CrPO₄ (space group No. 74) was studied in r2SCAN, where its modulus of rigidity equals 78 GPa and its E-modulus equals 193 GPa. Y₂Ni₂Cd (space group No. 127) was studied in PBEsol, where its modulus of rigidity equals 36 GPa and its E-modulus equals 94 GPa. CaSnAs₂ (space group No. 166) was studied in r2SCAN+rVV10, where its modulus of rigidity equals 36 GPa and its E-modulus equals 91 GPa. Within r2SCAN+rVV10, Ba₃W₂O₉ (space group No. 167) is found to have a modulus of rigidity of 34 GPa and an E-modulus of 89 GPa.